| formula | symmetry | case | theory | local moment of the impurity atom [Bohr magnetons] | ΔM_tot (defective minus pristine cell) [Bohr magnetons] |
|---|---|---|---|---|---|
| hcp Co | P6₃/mmc, #194 | silver-vacancy complex (Ag_Co–V_Co), in the lowest-energy configuration along its migration path | RPBE | 0.0 | -2.9 |